Relaxed structures from a DFT study of interstitial Ru in YAl3N4 (Cm)

They can include metastable forms and reference structures, such as a clean host or a free molecule. Learned potentials proposed many of the starting structures, and made any amorphous part.

A periodic cell (Al27N36RuY9, charge +4, net moment 2 μB), relaxed in HSE06 with forces of up to 0.28 eV/Å left:
73
Lattice="0 -9.8123 0 9.1326 0 5.0285 -8.6343 -4.9061 5.0669" pbc="T T T"
N 0.163 -8.164 1.219
N 0.162 -4.952 1.218
N 0.275 -1.652 1.333
N 2.764 -6.556 1.569
Al 1.81 -8.175 2.072
Al 1.809 -4.939 2.073
Al 1.944 -1.65 2.134
Al -1.306 -8.148 2.338
Al -1.307 -4.964 2.338
Al -1.267 -1.65 2.314
Al 4.431 -6.556 2.56
N -1.25 -9.836 3.246
N -1.251 -3.275 3.246
N -1.183 -6.556 3.369
N 4.676 -1.649 3.425
N 4.633 -8.198 3.517
N 4.632 -4.912 3.515
N 1.264 -8.191 3.913
N 1.265 -4.922 3.913
N -4.604 -9.792 3.963
N -4.468 -6.556 3.995
N -4.603 -3.321 3.964
N 1.547 -1.651 4.091
Al 0.32 -9.755 4.284
Al 0.32 -3.358 4.283
Al 6.288 -8.199 4.443
Al 0.413 -6.557 4.413
Al 6.288 -4.912 4.443
Al 6.465 -1.649 4.365
Al -5.376 -8.042 4.664
Al -5.375 -5.07 4.664
Al -5.24 -11.462 4.848
Y -2.59 -9.768 5.015
Y -2.591 -3.344 5.016
Ru 3.755 -1.652 5.013
Y 3.129 -8.302 5.1
Y -2.567 -6.555 5.073
Y 3.13 -4.811 5.1
N -3.004 -11.462 6.241
N -0.315 -9.909 6.221
N -0.317 -3.2 6.218
N 3.387 -6.557 6.314
N 6.097 -1.65 6.34
Y 1.329 -11.461 6.421
N 3.481 -10.081 6.375
N -2.653 -8.178 6.423
N 6.05 -8.178 6.445
N -2.652 -4.933 6.426
N 6.049 -4.933 6.445
N 3.482 -3.032 6.377
N 0.107 -6.555 6.503
N -5.802 -8.197 6.564
N -5.802 -4.918 6.564
Al 5.317 -9.836 7.037
Al 5.317 -3.276 7.039
Al -1.353 -11.46 7.062
Al -0.906 -8.211 7.098
Al 5.089 -6.556 7.096
Al -0.905 -4.899 7.099
Al -4.107 -14.634 7.505
Al -4.107 -8.289 7.503
Al 1.961 -6.556 7.484
Al 2.884 -9.784 8.091
Al 2.884 -3.326 8.092
N 2.219 -8.148 8.537
N 2.222 -4.962 8.537
N 2.258 -11.461 8.625
N -1.523 -11.46 8.913
N -1.382 -8.211 8.971
N -1.38 -4.898 8.972
Y 0.478 -11.464 9.946
Y 0.591 -8.182 10.034
Y 0.592 -4.933 10.034

A periodic cell (Al27N36RuY9), relaxed in HSE06 with forces of up to 0.20 eV/Å left:
73
Lattice="0 -9.8123 0 9.1326 0 5.0285 -8.6343 -4.9061 5.0669" pbc="T T T"
N 0.003 -4.873 1.337
N -0.057 -8.262 1.364
N 0.144 -1.607 1.416
N 2.832 -9.792 1.583
Al 1.74 -4.86 2.052
Al 1.843 -1.662 2.168
Al 1.415 -8.517 2.374
Al -1.463 -8.208 2.536
Al -1.397 -4.904 2.511
Al -1.376 -1.643 2.511
N 4.9 -8.232 3.463
N -1.272 -6.549 3.475
N 4.941 -4.844 3.54
N -1.287 -3.278 3.504
N 4.752 -1.657 3.463
N -1.348 -9.851 3.551
N -4.656 -9.749 3.816
N -4.658 -6.508 3.936
N 1.227 -4.933 3.93
N -4.645 -3.234 3.864
N 1.232 -11.463 4.022
N 7.219 -6.553 3.987
Al -5.568 -11.376 4.19
N 1.038 -8.276 4.151
Al -5.529 -8.16 4.414
Al -5.512 -4.86 4.409
Al 0.318 -6.55 4.523
Al 0.348 -3.307 4.495
Al 6.354 -1.645 4.496
Al 0.249 -9.89 4.634
Al 6.429 -8.258 4.6
Al 6.467 -4.808 4.637
Y 3.161 -8.133 4.835
Y 3.232 -4.934 4.898
Y 3.205 -11.443 5.033
Y -2.791 -13.068 5.138
Y -8.451 -11.47 5.135
Y -2.874 -9.889 5.138
Y -8.56 -8.137 5.091
Y -2.753 -6.576 5.062
N -6.123 -11.061 5.959
N 3.357 -9.729 6.257
N 3.342 -6.551 6.28
N 3.379 -3.327 6.288
N -2.242 -11.46 6.407
N -2.547 -8.213 6.4
N -2.515 -4.953 6.385
N 6.009 -8.164 6.518
N 0.106 -6.546 6.538
N 6.028 -4.904 6.545
N 0.177 -3.352 6.505
N 6.019 -1.626 6.477
N 0.148 -9.791 6.582
N -5.824 -8.152 6.578
Ru -5.244 -12.432 6.883
Al 5.045 -9.767 7.046
Al 5.022 -6.531 7.088
Al -0.825 -4.931 7.139
Al 5.067 -3.278 7.073
Al -0.581 -11.478 7.169
Al -0.842 -8.187 7.161
Al 1.902 -9.747 7.411
Al 1.895 -6.544 7.441
Al 1.909 -3.33 7.406
Al -3.981 -8.185 7.56
Al -3.921 -4.95 7.558
Al -3.174 -11.413 7.946
N 1.912 -11.453 8.275
N 2.004 -8.155 8.457
N 2.018 -4.913 8.461
N -1.375 -4.943 9.03
N -1.328 -8.127 9.054
Y 0.531 -4.951 10.072

A periodic cell (Al27N36RuY9, charge +1, net moment 3 μB), relaxed in HSE06 with forces of up to 0.14 eV/Å left:
73
Lattice="0 -9.8123 0 9.1326 0 5.0285 -8.6343 -4.9061 5.0669" pbc="T T T"
N 0.158 -8.149 1.229
N 0.157 -4.966 1.229
N 0.24 -1.652 1.306
N 2.775 -6.555 1.595
Al 1.812 -8.183 2.085
Al 1.811 -4.928 2.084
Al 1.891 -1.65 2.185
Al -1.322 -8.144 2.342
Al -1.323 -4.974 2.342
Al -1.262 -1.652 2.356
Al 4.482 -6.558 2.543
N 4.774 -1.653 3.24
N -1.283 -9.799 3.252
N -1.284 -3.318 3.251
N -1.182 -6.559 3.375
N 4.656 -8.199 3.477
N 4.655 -4.916 3.477
N 1.255 -8.199 3.921
N 1.255 -4.909 3.92
N 1.209 -11.46 3.981
N -4.662 -9.779 4.048
N -4.487 -6.555 4.009
N -4.662 -3.333 4.051
Al 0.282 -9.782 4.286
Al 0.282 -3.327 4.284
Al 6.38 -1.648 4.282
Al 6.294 -8.197 4.411
Al 0.422 -6.554 4.425
Al 6.294 -4.911 4.411
Al -5.401 -8.04 4.71
Al -5.399 -5.07 4.712
Al -5.32 -11.461 4.846
Y -2.629 -9.795 5.005
Y -2.628 -3.319 5.007
Y 3.162 -8.34 5.073
Y -2.572 -6.556 5.073
Y 3.162 -4.771 5.073
Ru 4.011 -1.65 5.089
Y 1.583 -11.463 6.227
N -0.251 -9.908 6.23
N -0.252 -3.199 6.23
N -2.907 -11.462 6.281
N 3.367 -6.556 6.307
N -2.629 -8.212 6.376
N 6.053 -8.161 6.431
N 6.053 -4.95 6.431
N -2.63 -4.902 6.377
N 3.474 -9.976 6.458
N 0.109 -6.554 6.498
N 3.476 -3.135 6.459
N 6.17 -1.65 6.469
N -5.827 -8.193 6.591
N -5.828 -4.919 6.594
Al -1.208 -11.459 7.029
Al 5.288 -9.84 7.001
Al 5.29 -3.272 7.001
Al -0.894 -8.243 7.069
Al 5.065 -6.556 7.088
Al -0.894 -4.866 7.07
Al -4.082 -8.222 7.519
Al 1.959 -6.557 7.497
Al -4.082 -4.895 7.52
Al 2.852 -9.752 8.114
Al 2.854 -3.361 8.115
N 2.257 -11.463 8.642
N 2.194 -8.118 8.591
N 2.196 -4.996 8.592
N -1.502 -11.459 8.898
N -1.375 -8.225 8.944
N -1.374 -4.882 8.944
Y 0.478 -11.463 9.93
Y 0.554 -8.181 10.048
Y 0.554 -4.933 10.048

A periodic cell (Al27N36RuY9, charge +1, net moment 1 μB), relaxed in HSE06:
73
Lattice="0 -9.8123 0 9.1326 0 5.0285 -8.6343 -4.9061 5.0669" pbc="T T T"
N 0.158 -8.161 1.239
N 0.156 -4.954 1.239
N 0.238 -1.651 1.29
N 2.77 -6.555 1.607
Al 1.811 -8.184 2.096
Al 1.81 -4.927 2.096
Al 1.88 -1.65 2.179
Al -1.327 -8.148 2.345
Al -1.328 -4.967 2.346
Al -1.252 -1.651 2.357
Al 4.477 -6.556 2.548
N 4.793 -1.652 3.25
N -1.282 -9.799 3.258
N -1.284 -3.315 3.258
N -1.174 -6.558 3.376
N 4.659 -8.191 3.469
N 4.658 -4.921 3.471
N 1.271 -8.206 3.936
N 1.27 -4.904 3.936
N 1.2 -11.461 3.979
N -4.482 -6.556 4
N -4.661 -9.784 4.058
N -4.662 -3.327 4.059
Al 0.28 -9.778 4.291
Al 0.279 -3.332 4.29
Al 6.39 -1.649 4.305
Al 6.293 -8.201 4.406
Al 0.439 -6.555 4.432
Al 6.293 -4.908 4.406
Al -5.396 -8.043 4.697
Al -5.395 -5.068 4.698
Al -5.325 -11.461 4.865
Y -2.628 -9.794 5.01
Y -2.629 -3.319 5.011
Ru 3.979 -1.648 4.997
Y 3.188 -8.388 5.079
Y -2.57 -6.556 5.071
Y 3.187 -4.727 5.081
Y 1.574 -11.463 6.236
N -0.258 -9.908 6.234
N -0.259 -3.2 6.234
N -2.913 -11.463 6.279
N 3.368 -6.558 6.275
N -2.639 -8.207 6.381
N 6.04 -8.174 6.429
N -2.639 -4.907 6.382
N 6.039 -4.938 6.429
N 3.473 -10.061 6.469
N 0.101 -6.555 6.496
N 3.476 -3.051 6.467
N 6.187 -1.65 6.467
N -5.832 -8.19 6.583
N -5.831 -4.923 6.585
Al -1.219 -11.46 7.033
Al 5.286 -9.867 6.994
Al 5.288 -3.245 6.994
Al -0.899 -8.242 7.072
Al 5.059 -6.556 7.075
Al -0.899 -4.868 7.071
Al -4.095 -8.234 7.514
Al 1.967 -6.557 7.473
Al -4.094 -4.881 7.516
Al 2.856 -9.783 8.123
Al 2.858 -3.329 8.123
N 2.209 -8.126 8.561
N 2.21 -4.986 8.56
N 2.234 -11.463 8.691
N -1.506 -11.46 8.902
N -1.367 -8.223 8.948
N -1.367 -4.884 8.947
Y 0.46 -11.463 9.958
Y 0.571 -8.186 10.035
Y 0.571 -4.928 10.033

A periodic cell (Al27N36RuY9, charge +3, net moment 3 μB), relaxed in HSE06:
73
Lattice="0 -9.8123 0 9.1326 0 5.0285 -8.6343 -4.9061 5.0669" pbc="T T T"
N 0.161 -8.159 1.223
N 0.16 -4.955 1.223
N 0.256 -1.651 1.299
N 2.766 -6.555 1.581
Al 1.809 -8.18 2.079
Al 1.809 -4.931 2.079
Al 1.897 -1.649 2.163
Al -1.315 -8.146 2.338
Al -1.316 -4.971 2.338
Al -1.254 -1.652 2.33
Al 4.443 -6.557 2.563
N -1.285 -9.818 3.246
N -1.286 -3.298 3.246
N -1.182 -6.559 3.368
N 4.745 -1.652 3.392
N 4.637 -8.204 3.51
N 4.636 -4.911 3.509
N 1.255 -8.197 3.918
N 1.256 -4.911 3.917
N 1.306 -11.46 4.037
N -4.62 -9.791 3.988
N -4.477 -6.555 3.995
N -4.62 -3.32 3.987
Al 0.291 -9.773 4.267
Al 0.291 -3.336 4.266
Al 6.289 -8.199 4.441
Al 0.412 -6.554 4.416
Al 6.289 -4.909 4.441
Al 6.472 -1.648 4.375
Al -5.381 -8.043 4.677
Al -5.381 -5.067 4.678
Al -5.276 -11.461 4.847
Y -2.609 -9.776 5.024
Y -2.609 -3.338 5.024
Ru 3.877 -1.651 5.038
Y 3.136 -8.327 5.092
Y -2.571 -6.556 5.064
Y 3.136 -4.786 5.093
N -0.303 -13.006 6.235
N -0.303 -9.915 6.235
N -2.978 -11.463 6.266
Y 1.372 -11.461 6.33
N 3.377 -6.557 6.3
N 3.514 -10.079 6.388
N -2.653 -8.183 6.41
N 6.05 -8.169 6.44
N -2.651 -4.93 6.412
N 6.05 -4.942 6.44
N 3.514 -3.034 6.389
N 6.179 -1.65 6.396
N 0.106 -6.555 6.507
N -5.809 -8.186 6.58
N -5.81 -4.926 6.581
Al 5.345 -9.845 7.039
Al 5.345 -3.267 7.039
Al -1.321 -11.46 7.071
Al -0.908 -8.223 7.088
Al 5.078 -6.556 7.087
Al -0.908 -4.887 7.089
Al -4.098 -14.668 7.519
Al -4.098 -8.259 7.518
Al 1.962 -6.558 7.483
Al 2.889 -9.787 8.079
Al 2.889 -3.326 8.079
N 2.225 -8.15 8.533
N 2.227 -4.964 8.533
N 2.256 -11.463 8.616
N -1.522 -11.459 8.924
N -1.372 -8.218 8.965
N -1.371 -4.889 8.965
Y 0.483 -11.463 9.941
Y 0.594 -8.191 10.026
Y 0.594 -4.923 10.026

A periodic cell (Al27N36RuY9, charge +3, net moment 1 μB), relaxed in HSE06 with forces of up to 0.15 eV/Å left:
73
Lattice="0 -9.8123 0 9.1326 0 5.0285 -8.6343 -4.9061 5.0669" pbc="T T T"
N 0.162 -8.156 1.221
N 0.161 -4.959 1.221
N 0.234 -1.651 1.32
N 2.777 -6.556 1.589
Al 1.813 -8.177 2.075
Al 1.812 -4.935 2.075
Al 1.908 -1.65 2.152
Al -1.315 -8.144 2.334
Al -1.315 -4.972 2.334
Al -1.31 -1.651 2.295
Al 4.457 -6.557 2.572
N -1.302 -9.837 3.225
N -1.302 -3.277 3.225
N -1.182 -6.558 3.369
N 4.754 -1.652 3.402
N 4.633 -8.215 3.512
N 4.632 -4.897 3.511
N 1.245 -8.205 3.907
N 1.246 -4.906 3.907
N -4.621 -9.782 4.004
N -4.468 -6.556 3.995
N -4.621 -3.329 4.006
N 1.429 -1.649 4.038
Al 0.295 -9.785 4.262
Al 0.296 -3.326 4.261
Al 6.456 -1.649 4.265
Al 6.289 -8.201 4.428
Al 0.416 -6.555 4.41
Al 6.289 -4.908 4.427
Al -5.377 -8.036 4.687
Al -5.376 -5.075 4.689
Al -5.268 -11.461 4.857
Y -2.601 -9.778 5.032
Y -2.601 -3.334 5.032
Y 3.124 -8.313 5.088
Y -2.567 -6.556 5.072
Y 3.125 -4.799 5.088
Ru 3.957 -1.65 5.143
N -0.289 -9.921 6.206
N -0.291 -3.187 6.204
N -2.967 -11.463 6.271
Y 1.472 -11.464 6.312
N 3.379 -6.557 6.303
N 6.006 -1.649 6.308
N 3.478 -10.038 6.426
N -2.646 -8.183 6.417
N 6.054 -8.166 6.44
N -2.645 -4.931 6.419
N 6.053 -4.945 6.44
N 3.478 -3.074 6.428
N 0.111 -6.555 6.493
N -5.815 -8.185 6.577
N -5.815 -4.928 6.578
Al -1.281 -11.46 7.046
Al 5.296 -9.803 7.06
Al -0.889 -8.234 7.077
Al 5.082 -6.556 7.085
Al -0.889 -4.876 7.077
Al 5.296 -3.309 7.061
Al -4.102 -14.691 7.526
Al -4.101 -8.234 7.524
Al 1.967 -6.557 7.488
Al 2.867 -9.777 8.116
Al 2.868 -3.335 8.118
N 2.26 -11.462 8.646
N 2.224 -8.133 8.554
N 2.226 -4.979 8.555
N -1.525 -11.46 8.905
N -1.352 -8.228 8.952
N -1.353 -4.88 8.952
Y 0.469 -11.463 9.939
Y 0.594 -8.188 10.036
Y 0.593 -4.927 10.035

A periodic cell (Al27N36RuY9, charge +5, net moment 1 μB), relaxed in DD-RSH-CAM with forces of up to 0.10 eV/Å left:
73
Lattice="0 -9.8123 0 9.1326 0 5.0285 -8.6343 -4.9061 5.0669" pbc="T T T"
N 0.156 -8.15 1.199
N 0.156 -4.964 1.199
N 0.226 -1.651 1.272
N 2.759 -6.556 1.571
Al 1.79 -8.171 2.065
Al 1.79 -4.941 2.064
Al 1.875 -1.65 2.143
Al -1.308 -8.104 2.311
Al -1.308 -5.01 2.31
Al -1.224 -1.651 2.332
Al 4.417 -6.556 2.581
N -1.396 -9.823 3.189
N -1.395 -3.291 3.19
N -1.194 -6.557 3.379
N 4.617 -8.202 3.536
N 4.617 -4.909 3.535
N 4.659 -1.652 3.574
N 1.212 -8.207 3.893
N 1.213 -4.904 3.893
N 1.275 -11.461 4.009
N -4.586 -9.783 3.988
N -4.479 -6.556 3.99
N -4.586 -3.328 3.988
Al 0.242 -9.771 4.224
Al 0.243 -3.341 4.224
Al 6.559 -1.649 4.283
Al 6.282 -8.185 4.45
Al 0.388 -6.555 4.405
Al 6.283 -4.924 4.45
Al -5.378 -8.034 4.674
Al -5.378 -5.077 4.675
Al -5.223 -11.461 4.86
Y -2.598 -9.755 5.087
Y 3.087 -8.299 5.078
Y -2.586 -6.556 5.075
Y 3.09 -4.813 5.078
Y -2.597 -3.358 5.088
Ru 4.172 -1.651 5.316
N -0.337 -9.915 6.197
N -0.338 -3.195 6.197
N -3.017 -11.463 6.274
Y 1.327 -11.463 6.282
N 3.379 -6.557 6.286
N 5.968 -1.65 6.312
N 3.627 -10.04 6.358
N 6.075 -8.132 6.438
N 6.074 -4.979 6.438
N 3.624 -3.072 6.361
N -2.679 -8.149 6.468
N 0.104 -6.555 6.509
N -2.679 -4.965 6.471
N -5.821 -8.179 6.583
N -5.822 -4.934 6.584
Al -1.352 -11.46 7.076
Al -0.907 -8.213 7.085
Al 5.079 -6.556 7.077
Al -0.908 -4.898 7.085
Al 5.469 -9.743 7.174
Al 5.467 -3.369 7.175
Al -4.135 -14.639 7.537
Al -4.135 -8.285 7.535
Al 1.98 -6.557 7.478
Al 2.938 -9.793 8.071
Al 2.938 -3.319 8.074
N 2.296 -11.462 8.543
N 2.251 -8.17 8.505
N 2.252 -4.944 8.506
N -1.518 -11.46 8.918
N -1.359 -8.227 8.961
N -1.36 -4.881 8.961
Y 0.512 -11.464 9.903
Y 0.615 -8.205 10.004
Y 0.613 -4.909 10.004

A periodic cell (Al27N36RuY9, charge +4), relaxed in DD-RSH-CAM:
73
Lattice="0 -9.8123 0 9.1326 0 5.0285 -8.6343 -4.9061 5.0669" pbc="T T T"
N 0.16 -8.15 1.201
N 0.159 -4.964 1.201
N 0.22 -1.651 1.301
N 2.767 -6.556 1.569
Al 1.799 -8.176 2.062
Al 1.799 -4.935 2.061
Al 1.884 -1.649 2.152
Al -1.305 -8.118 2.319
Al -1.305 -4.997 2.319
Al -1.278 -1.651 2.316
Al 4.438 -6.557 2.568
N -1.36 -9.825 3.207
N -1.359 -3.289 3.207
N -1.189 -6.557 3.375
N 4.625 -8.209 3.523
N 4.625 -4.903 3.522
N 4.708 -1.652 3.521
N 1.22 -8.205 3.892
N 1.222 -4.905 3.892
N -4.604 -9.778 3.992
N -4.479 -6.555 3.996
N -4.604 -3.333 3.993
N 1.332 -1.648 4.027
Al 0.259 -9.778 4.238
Al 0.26 -3.332 4.237
Al 6.479 -1.649 4.263
Al 6.288 -8.191 4.438
Al 0.392 -6.555 4.402
Al 6.289 -4.918 4.438
Al -5.383 -8.034 4.684
Al -5.383 -5.077 4.685
Al -5.251 -11.462 4.843
Y -2.603 -9.763 5.069
Y 3.098 -8.294 5.071
Y -2.579 -6.556 5.072
Y 3.101 -4.817 5.071
Y -2.603 -3.351 5.069
Ru 4.078 -1.652 5.306
N -0.315 -9.918 6.202
N -0.316 -3.192 6.201
N -2.985 -11.463 6.275
Y 1.387 -11.463 6.288
N 3.382 -6.556 6.298
N 5.959 -1.65 6.33
N 3.599 -10.004 6.374
N 6.08 -8.136 6.44
N 6.08 -4.975 6.44
N 3.597 -3.109 6.377
N -2.668 -8.158 6.45
N 0.109 -6.555 6.502
N -2.668 -4.955 6.452
N -5.822 -8.178 6.584
N -5.821 -4.933 6.585
Al -1.315 -11.461 7.063
Al 5.407 -9.754 7.128
Al -0.904 -8.22 7.087
Al 5.086 -6.556 7.081
Al -0.905 -4.891 7.087
Al 5.406 -3.358 7.129
Al -4.12 -14.687 7.55
Al -4.12 -8.237 7.548
Al 1.977 -6.557 7.486
Al 2.916 -9.775 8.074
Al 2.915 -3.337 8.077
N 2.237 -8.154 8.53
N 2.237 -4.96 8.531
N 2.296 -11.462 8.561
N -1.514 -11.46 8.911
N -1.359 -8.227 8.961
N -1.361 -4.882 8.96
Y 0.506 -11.463 9.905
Y 0.599 -8.193 10.018
Y 0.596 -4.92 10.018

A periodic cell (Al27N36RuY9, charge +3, net moment 1 μB), relaxed in DD-RSH-CAM:
73
Lattice="0 -9.8123 0 9.1326 0 5.0285 -8.6343 -4.9061 5.0669" pbc="T T T"
N 0.16 -8.158 1.222
N 0.159 -4.957 1.222
N 0.235 -1.651 1.313
N 2.775 -6.556 1.59
Al 1.808 -8.178 2.075
Al 1.808 -4.934 2.075
Al 1.903 -1.65 2.15
Al -1.313 -8.146 2.334
Al -1.314 -4.968 2.334
Al -1.294 -1.651 2.301
Al 4.457 -6.556 2.566
N -1.297 -9.837 3.229
N -1.297 -3.277 3.229
N -1.184 -6.557 3.366
N 4.759 -1.651 3.411
N 4.635 -8.214 3.511
N 4.634 -4.898 3.51
N 1.244 -8.203 3.907
N 1.245 -4.908 3.908
N -4.623 -9.785 4.002
N -4.472 -6.555 4
N -4.623 -3.326 4.004
N 1.414 -1.649 4.035
Al 0.294 -9.784 4.262
Al 0.295 -3.327 4.26
Al 6.457 -1.649 4.265
Al 6.289 -8.199 4.423
Al 0.409 -6.555 4.405
Al 6.289 -4.91 4.423
Al -5.38 -8.037 4.688
Al -5.379 -5.074 4.688
Al -5.277 -11.461 4.856
Y -2.604 -9.779 5.034
Y -2.604 -3.334 5.035
Y 3.123 -8.312 5.086
Y -2.567 -6.556 5.07
Y 3.125 -4.8 5.087
Ru 3.963 -1.65 5.153
N -0.293 -9.92 6.207
N -0.295 -3.189 6.205
N -2.963 -11.463 6.274
Y 1.461 -11.464 6.312
N 3.38 -6.557 6.308
N 6.008 -1.649 6.311
N 3.481 -10.032 6.423
N -2.648 -8.182 6.414
N 6.054 -8.166 6.441
N -2.648 -4.932 6.416
N 6.054 -4.946 6.441
N 3.481 -3.08 6.425
N 0.112 -6.555 6.498
N -5.813 -8.184 6.58
N -5.813 -4.929 6.581
Al -1.283 -11.46 7.047
Al 5.297 -9.804 7.053
Al -0.897 -8.232 7.075
Al 5.08 -6.556 7.088
Al -0.897 -4.878 7.075
Al 5.298 -3.308 7.055
Al -4.098 -14.694 7.527
Al -4.097 -8.231 7.525
Al 1.976 -6.557 7.497
Al 2.875 -9.777 8.112
Al 2.876 -3.334 8.114
N 2.266 -11.462 8.644
N 2.228 -8.137 8.56
N 2.23 -4.975 8.56
N -1.521 -11.46 8.905
N -1.355 -8.228 8.949
N -1.355 -4.88 8.949
Y 0.475 -11.464 9.94
Y 0.59 -8.189 10.033
Y 0.589 -4.926 10.031

A periodic cell (Al27N36RuY9, charge +2), relaxed in DD-RSH-CAM:
73
Lattice="0 -9.8123 0 9.1326 0 5.0285 -8.6343 -4.9061 5.0669" pbc="T T T"
N 0.161 -8.17 1.239
N 0.161 -4.945 1.24
N 0.252 -1.65 1.325
N 2.774 -6.556 1.607
Al 1.815 -8.183 2.087
Al 1.815 -4.929 2.088
Al 1.927 -1.649 2.156
Al -1.316 -8.165 2.348
Al -1.316 -4.95 2.349
Al -1.294 -1.65 2.302
Al 4.469 -6.556 2.558
N -1.249 -9.844 3.248
N -1.249 -3.269 3.248
N 4.766 -1.65 3.316
N -1.174 -6.558 3.365
N 4.657 -8.203 3.483
N 4.657 -4.91 3.483
N 1.267 -8.203 3.924
N 1.267 -4.907 3.924
N -4.639 -9.789 4.023
N -4.472 -6.556 3.999
N -4.639 -3.322 4.024
N 1.49 -1.649 4.051
Al 0.325 -9.785 4.289
Al 0.326 -3.325 4.287
Al 6.415 -1.649 4.267
Al 6.292 -8.202 4.407
Al 0.432 -6.555 4.418
Al 6.293 -4.906 4.408
Al -5.38 -8.039 4.692
Al -5.38 -5.073 4.692
Al -5.295 -11.461 4.873
Y -2.606 -9.788 5.009
Y -2.607 -3.324 5.009
Ru 3.784 -1.651 4.992
Y 3.167 -8.364 5.084
Y -2.563 -6.556 5.068
Y 3.168 -4.751 5.085
N -0.285 -9.92 6.212
N -0.287 -3.188 6.211
N -2.951 -11.462 6.263
N 3.375 -6.558 6.29
N 6.05 -1.649 6.315
Y 1.492 -11.464 6.359
N -2.635 -8.198 6.387
N 6.04 -8.187 6.438
N -2.635 -4.914 6.388
N 6.039 -4.925 6.439
N 3.417 -10.051 6.465
N 0.108 -6.555 6.495
N 3.419 -3.061 6.466
N -5.81 -8.189 6.577
N -5.81 -4.923 6.577
Al -1.273 -11.46 7.035
Al 5.231 -9.848 6.997
Al 5.232 -3.264 6.998
Al -0.897 -8.237 7.067
Al 5.066 -6.556 7.081
Al -0.897 -4.872 7.066
Al -4.083 -8.23 7.514
Al 1.984 -6.558 7.491
Al -4.084 -4.883 7.515
Al 2.857 -9.782 8.14
Al 2.858 -3.331 8.141
N 2.221 -8.127 8.58
N 2.223 -4.986 8.579
N 2.241 -11.463 8.711
N -1.511 -11.459 8.9
N -1.36 -8.222 8.943
N -1.361 -4.885 8.941
Y 0.457 -11.463 9.976
Y 0.581 -8.182 10.041
Y 0.581 -4.932 10.038

A periodic cell (Al27N36RuY9, charge +1, net moment 1 μB), relaxed in DD-RSH-CAM with forces of up to 0.23 eV/Å left:
73
Lattice="0 -9.8123 0 9.1326 0 5.0285 -8.6343 -4.9061 5.0669" pbc="T T T"
N 0.158 -8.164 1.238
N 0.157 -4.951 1.239
N 0.233 -1.651 1.291
N 2.769 -6.556 1.605
Al 1.808 -8.185 2.097
Al 1.807 -4.927 2.098
Al 1.873 -1.65 2.179
Al -1.323 -8.152 2.347
Al -1.324 -4.962 2.348
Al -1.256 -1.649 2.357
Al 4.477 -6.556 2.544
N -1.28 -9.8 3.262
N -1.282 -3.312 3.26
N 4.804 -1.652 3.254
N -1.175 -6.558 3.373
N 4.659 -8.192 3.468
N 4.66 -4.92 3.468
N 1.268 -8.207 3.935
N 1.268 -4.903 3.935
N 1.198 -11.463 3.982
N -4.485 -6.556 4.004
N -4.662 -9.785 4.059
N -4.66 -3.327 4.06
Al 0.279 -9.781 4.29
Al 0.276 -3.331 4.288
Al 6.391 -1.648 4.306
Al 6.291 -8.2 4.4
Al 0.435 -6.555 4.426
Al 6.292 -4.91 4.4
Al -5.399 -8.043 4.699
Al -5.397 -5.069 4.699
Al -5.33 -11.462 4.864
Y -2.629 -9.797 5.014
Y -2.628 -3.319 5.015
Ru 3.979 -1.649 5.003
Y 3.184 -8.379 5.075
Y -2.572 -6.554 5.069
Y 3.186 -4.738 5.075
Y 1.586 -11.458 6.232
N -0.262 -9.915 6.234
N -0.258 -3.191 6.235
N -2.917 -11.464 6.28
N 3.369 -6.558 6.281
N -2.64 -8.205 6.377
N 6.043 -8.173 6.429
N -2.64 -4.908 6.379
N 6.043 -4.938 6.429
N 3.472 -10.046 6.466
N 0.099 -6.554 6.501
N 3.473 -3.065 6.465
N 6.185 -1.65 6.464
N -5.831 -8.187 6.587
N -5.83 -4.926 6.588
Al -1.227 -11.46 7.032
Al 5.283 -9.865 6.989
Al 5.283 -3.247 6.989
Al -0.905 -8.245 7.07
Al 5.058 -6.556 7.075
Al -0.906 -4.863 7.068
Al -4.089 -8.228 7.514
Al 1.977 -6.558 7.483
Al -4.089 -4.886 7.517
Al 2.867 -9.784 8.121
Al 2.87 -3.327 8.123
N 2.213 -8.132 8.569
N 2.215 -4.98 8.568
N 2.238 -11.463 8.69
N -1.502 -11.46 8.902
N -1.368 -8.224 8.946
N -1.368 -4.884 8.943
Y 0.465 -11.462 9.963
Y 0.568 -8.183 10.034
Y 0.568 -4.933 10.033
